Calculated properties

With r2SCAN+U shifted to the HSE06 gap, we obtain for Ba2La2CoW2O12 [R-3m] an ordinary refractive index at 589 nm of 2.30 and a refractive index along the c axis at 589 nm of 2.21.
With r2SCAN+rVV10 shifted to the HSE06 gap, we obtain for Sr3AsP2 [P-62m] an ordinary refractive index at 589 nm of 2.76 and a refractive index along the c axis at 589 nm of 3.83.